Simulation summary

Q: What does r2SCAN give for an In atom (bonded to 6 O; 3.02 Å from the defect) at an O vacancy holding two H (charge 0; as two H on metals; the missing O was bonded to 3 In; nearest metals In at 1.8 Å, In at 2.2 Å, In at 2.3 Å, In at 3.1 Å and In at 3.3 Å) in amorphous InZnO_x (In/Zn = 5/1) (remark: not checked against measurements; a learned potential made the glass; includes a lasting rearrangement of the glass; with the core hole its sign may differ)?
A: The In 1s binding energy shift without final-state effects, relative to the In average in the defect-free film is -0.12 eV and the initial-state chemical shift of the In 1s XPS binding energy from the same atom's defect-free value is -0.07 eV.

Q: What does r2SCAN give for an In atom (bonded to 6 O; to 5 O without the defect; 3.38 Å from the defect) at interstitial H (charge +1; as a hydroxyl; nearest metals Ga at 2.4 Å, In at 2.6 Å, Ga at 3.1 Å, Ga at 3.2 Å and In at 3.2 Å) in amorphous InGaO_x (In/Ga = 1/2) (remark: not checked against measurements; a learned potential made the glass; includes a lasting rearrangement of the glass; without the cell's charged background, about 0.2 eV higher per unit of positive charge; with the core hole its sign may differ)?
A: The In 1s binding energy shift without final-state effects, relative to the In average in the defect-free film is 0.20 eV and the initial-state chemical shift of the In 1s XPS binding energy from the same atom's defect-free value is -0.02 eV.

Q: What does r2SCAN give for an In atom (bonded to 5 O; 3.71 Å from the defect) at an O vacancy (charge +2; the missing O was bonded to 1 In and 3 Zn; nearest metals Zn at 2.2 Å, Zn at 2.2 Å, In at 2.6 Å, Zn at 2.6 Å and Zn at 3.5 Å) in amorphous InZnO_x (In/Zn = 1/3) (remark: not checked against measurements; a learned potential made the glass; without the cell's charged background, about 0.2 eV higher per unit of positive charge; with the core hole its sign may differ)?
A: The In 1s binding energy shift without final-state effects, relative to the In average in the defect-free film is -0.12 eV and the initial-state chemical shift of the In 1s XPS binding energy from the same atom's defect-free value is -0.04 eV.

Q: What does r2SCAN give for an In atom (neighbours O at 2.04, 2.11, 2.16, 2.16, 2.25 and 2.36 Å; nearest metal In at 3.29 Å; 2.29 Å from the defect) at interstitial H (charge +1; as a hydroxyl; nearest metals In at 2.3 Å, In at 2.5 Å, In at 2.8 Å, In at 2.8 Å and In at 2.8 Å) in amorphous In-Ga oxide (In:Ga = 2:1) (remark: not checked against measurements; a learned potential made the glass; without the cell's charged background, about 0.2 eV higher per unit of positive charge; with the core hole its sign may differ)?
A: The In 1s binding energy shift without final-state effects, relative to the In average in the defect-free film is -0.25 eV and the initial-state chemical shift of the In 1s XPS binding energy from the same atom's defect-free value is 0.26 eV.

Q: What does r2SCAN give for an In atom (bonded to 6 O; 3.60 Å from the defect) at an O vacancy holding two H (charge 0; as two H on metals; the missing O was bonded to 3 In and 1 Ga; nearest metals Ga at 1.9 Å, In at 2.3 Å, In at 2.4 Å, In at 2.8 Å and Zn at 3.3 Å) in low-density amorphous structure of InGaZnO4 at 5.53 grams per cubic centimetre (remark: not checked against measurements; a learned potential made the glass; includes a lasting rearrangement of the glass; with the core hole its sign may differ)?
A: The In 1s binding energy shift without final-state effects, relative to the In average in the defect-free film is -0.02 eV and the initial-state chemical shift of the In 1s XPS binding energy from the same atom's defect-free value is 0.09 eV.

Task: estimate the r2SCAN result for an In atom (with a share of the trapped electrons; neighbours O at 2.17, 2.26, 2.30 and 2.36 Å; nearest metal Zn at 2.75 Å; 2.96 Å from the defect) at interstitial H (charge -1; as a hydroxyl; nearest metals In at 2.5 Å, In at 2.6 Å, Zn at 2.6 Å, Zn at 2.7 Å and Zn at 2.7 Å) in a-In–Ga–Zn–O with cation ratio In:Ga:Zn = 3:1:2 (remark: not checked against measurements; a learned potential made the glass; metals trap two of the electrons, and in HSE06 such forms are almost never as stable as charge +1; includes a lasting rearrangement of the glass; without the cell's charged background, about 0.2 eV higher per unit of positive charge; with the core hole its sign may differ).
Answer: In 1s binding energy shift without final-state effects, relative to the In average in the defect-free film 0.30 eV and initial-state chemical shift of the In 1s XPS binding energy from the same atom's defect-free value 0.08 eV

Q: What does r2SCAN give for an In atom (bonded to 6 O; to 5 O without the defect; 2.97 Å from the defect) at an O vacancy (charge +2; the missing O was bonded to 3 In; nearest metals In at 2.1 Å, In at 2.3 Å, In at 2.4 Å, In at 3.0 Å and In at 3.2 Å) in a-In–Ga–Zn–O with cation ratio In:Ga:Zn = 5:1:6 (remark: not checked against measurements; a learned potential made the glass; without the cell's charged background, about 0.2 eV higher per unit of positive charge; with the core hole its sign may differ)?
A: The In 1s binding energy shift without final-state effects, relative to the In average in the defect-free film is 0.21 eV and the initial-state chemical shift of the In 1s XPS binding energy from the same atom's defect-free value is -0.17 eV.

Task: estimate the r2SCAN result for an In atom (bonded to 5 O; to 6 O without the defect; 2.17 Å from the defect) at an O vacancy (charge 0; the missing O was bonded to 4 In; nearest metals In at 1.8 Å, In at 2.1 Å, In at 2.2 Å, In at 2.8 Å and In at 3.5 Å) in amorphous In-Ga-Zn oxide (In:Ga:Zn = 4:1:1) (remark: not checked against measurements; a learned potential made the glass; includes a lasting rearrangement of the glass; with the core hole its sign may differ).
Answer: In 1s binding energy shift without final-state effects, relative to the In average in the defect-free film 0.24 eV and initial-state chemical shift of the In 1s XPS binding energy from the same atom's defect-free value 0.40 eV

Task: estimate the r2SCAN result for an In atom (bonded to 4 O; to 5 O without the defect; 2.02 Å from the defect) at an O vacancy (charge 0; the missing O was bonded to 2 In and 2 Zn; nearest metals Zn at 1.6 Å, Zn at 1.7 Å, In at 2.0 Å, In at 2.3 Å and Ga at 3.3 Å) in a-In–Ga–Zn–O with cation ratio In:Ga:Zn = 5:1:3 (remark: not checked against measurements; a learned potential made the glass; the structure isn't a minimum in HSE06; with the core hole its sign may differ).
Answer: In 1s binding energy shift without final-state effects, relative to the In average in the defect-free film 0.72 eV and initial-state chemical shift of the In 1s XPS binding energy from the same atom's defect-free value 0.40 eV

Q: What does r2SCAN give for an In atom (bonded to 5 O; 3.74 Å from the defect) at an O vacancy (charge +2; the missing O was bonded to 1 In and 2 Ga; nearest metals Ga at 1.7 Å, Ga at 1.8 Å, In at 2.1 Å, Ga at 2.9 Å and Ga at 3.2 Å) in amorphous In-Ga oxide (In:Ga = 1:1) (remark: not checked against measurements; a learned potential made the glass; includes a lasting rearrangement of the glass; without the cell's charged background, about 0.2 eV higher per unit of positive charge; with the core hole its sign may differ)?
A: The In 1s binding energy shift without final-state effects, relative to the In average in the defect-free film is -0.14 eV and the initial-state chemical shift of the In 1s XPS binding energy from the same atom's defect-free value is -0.19 eV.

Q: What does r2SCAN give for an In atom (bonded to 5 O; 3.57 Å from the defect) at an O vacancy (charge +2; the missing O was bonded to 2 In and 1 Zn; nearest metals In at 2.4 Å, Zn at 2.5 Å, In at 2.6 Å, In at 3.3 Å and In at 3.6 Å) in a-In–Ga–Zn–O with cation ratio In:Ga:Zn = 10:1:1 (remark: not checked against measurements; a learned potential made the glass; the structure isn't a minimum in HSE06; includes a lasting rearrangement of the glass; without the cell's charged background, about 0.2 eV higher per unit of positive charge; with the core hole its sign may differ)?
A: The In 1s binding energy shift without final-state effects, relative to the In average in the defect-free film is 0.28 eV and the initial-state chemical shift of the In 1s XPS binding energy from the same atom's defect-free value is 0.10 eV.

Task: estimate the r2SCAN result for an In atom (bonded to 5 O; to 6 O without the defect; 2.25 Å from the defect) at an O vacancy (charge 0; the missing O was bonded to 4 In; nearest metals In at 1.7 Å, In at 2.2 Å, In at 2.3 Å, In at 2.6 Å and In at 3.8 Å) in amorphous In2O3 (remark: not checked against measurements; a learned potential made the glass; it may ionize in a larger cell; includes a lasting rearrangement of the glass; with the core hole its sign may differ).
Answer: In 1s binding energy shift without final-state effects, relative to the In average in the defect-free film 0.43 eV and initial-state chemical shift of the In 1s XPS binding energy from the same atom's defect-free value 0.31 eV